Simulation summary

compound & symmetry & case & measured & functional & remark & result \\
\hline
Nb6 O1 & C2/m & (101) facet & - & DFT-r2SCAN & - & specific surface energy 2.5 J m-2 \\
Rb3MoO5 & I4/mcm & - & - & r²SCAN+U & - & density 3.92 g/cm^3; energy relative to competing phases 72 meV/atom \\
stishovite (SiO2) & P42/mnm & - & density = 4.28 g/cm³ (stishovite, ambient conditions), cohesive energy = 1809.7 kJ/mol (stishovite, 298 K, enthalpy of atomisation from thermochemical data) & DFT-r2SCAN & - & density 4.27 g/cm^3; energy relative to competing phases 143 meV/atom; cohesive energy (E$_{coh}$) 6.33 eV atom⁻¹ \\
Ge3 La4 & I$\bar{4}$3d & (332) facet & - & r²SCAN+rVV10 & - & specific surface energy 1.2 J m-2 \\
NbFeBeAl & F-43m & - & - & DFT-r2SCAN & - & total magnetic moment per atom 0.0 μB per atom \\
Co1 Ge6 Sc2 & C2/m & (001) facet & - & RPBE & - & RPBE ΔE$_{ads}$(*C) 3.66 eV; E$_{ads}$ of CH$_3$ (RPBE) 0.53 eV; E$_{ads}$(C) − E$_{ads}$(CH$_3$) (RPBE) 3.13 eV \\
Be2 Pd3 Sr1 & P6/mmm & - & - & DFT-r2SCAN & - & density 7.50 g/cm^3; energy relative to competing phases -19 meV/atom; cohesive energy (E$_{coh}$) 4.22 eV atom⁻¹; N(E$_F$) 0.29 per eV per atom \\
Pt3 Si1 & P4/nmm & - & Pt3 Si1 (α, low-temperature, GePt3 type, C2/m): density = 17.56 g/cm³ & DFT-PBEsol & - & density 16.75 g/cm^3; energy relative to competing phases 7 meV/atom; N(E$_F$) 0.38 per eV per atom \\
Ag8 Li2 Mg5 Pb5 S20 & I$\bar{4}$ & - & - & r²SCAN+rVV10 & - & atomic volume 20 A^3/atom \\
Sb2 Zr1 & I4/mcm & (110) facet & - & DFT-r2SCAN & - & work function 4.6 eV \\
Si3 W5 & P4/nmm & - & - & DFT (LDA) & - & bulk modulus K 283 GPa \\
N4 Sn1 Zr2 & Fd$\bar{3}$m & (311) facet & - & r²SCAN+rVV10 & - & specific surface energy 1.9 J m-2 \\
Ga2 Ge3 Mg1 Ni8 Zn10 & Cm & (001) facet & - & RPBE & on the MgNi2 side of (001), C next to Ni, O to Mg and Ni, at a higher saddle than the lowest, with the bond at 1.84 Å & DFT-RPBE transition state energy for dissociative chemisorption of CO$_2$ 0.69 eV \\
Hf$_2$AlN MAX phase & - & (0001) facet & - & PET-MAD, on structures that it relaxed and DFT didn't & on the Al side of (0001), next to Al & H$_2$O dissociation final-state energy E$_{FS}$ (adjacent fragments, ML potential energies and geometries) -1.42 eV \\
Cs2CdSiO4 & I-4 & - & - & DFT-HSE06 & - & computed E$_g$^dir 4.67 eV; computed SOC-corrected band gap 4.55 eV; density 5.21 g/cm^3; energy relative to competing phases 2 meV/atom \\
Cu2 Li1 P1 & P6$_3$/mmc & - & - & rev-vdW-DF2 & - & heat of formation -0.2 eV atom⁻¹ \\